Computed values

r2SCAN+rVV10 predicts that a substrate-free Hf$_{0.5}$Zr$_{0.5}$O$_{2}$ film with a thickness of 6 cation layers, cut parallel to the (001) plane of the polar Pca21 crystal (polar axis: c, cation order: alternating Hf/Zr planes, HCl uptake per face: 1 per 26 Å² cell, face labels: by as-cut polarization) (remark: not checked against measurements; the film left that phase as it relaxed, and what it became depends on the search; sensitive to the arrangement of H; the k-mesh can miss a band edge) has a VBM depth below the vacuum level of the negative polar face of 7.53 eV and an electron affinity (negative polarization face) of 3.58 eV.